Calculated properties

We ran rev-vdW-DF2 on FeSe (iron selenide) (space group P4/nmm, no. 129) ((001) biaxial strain, ε∥ = -1.5%, ε⊥ = 0) (remark: doubtful) and found that its density of states within about 0.2 eV of the Fermi level is 0.785 states/eV per atom, its mean Fermi velocity is 2.454 10⁵ m/s, its energy relative to the unstrained cell is 4.744 meV/atom and its mean in-plane stress, positive in tension is -2.660 GPa.
We ran DFT (PBEsol) on RuCrCN (space group P-6m2, no. 187) and found that its density of states within about 0.2 eV of the Fermi level is 0.619 states/eV per atom.
We ran DFT (PBEsol) on Ca2FeCoO6 (space group Fm-3m, no. 225) and found that its density of states within about 0.2 eV of the Fermi level is 0.397 states/eV per atom, its spin polarisation near the Fermi level is -61.19 % and its largest spin moment on one atom is 2.593 μB.
When HfZrN2 (space group P4/mmm) is calculated with RPBE, the density of states within about 0.2 eV of the Fermi level is 0.328 states/eV per atom and the mean Fermi velocity is 9.622 10⁵ m/s.